Compound, Space group, Case, Theory, Electron affinity [eV]
SrCa2Te3, Immm, "(010) slab, d_slab = 6.4 Å", optB88-vdW, 2.87
scheelite-type ScVO4, I41/a, "(001) slab, d_slab = 7.9 Å", PBEsol+U, 5.15
Hg3STe2, Cmc21, "(100) slab, d_slab = 20.0 Å", HSE03, 4.71
RbAgHgTe2, C2/m, "(100) slab, d_slab = 13.7 Å", HSE06, 3.29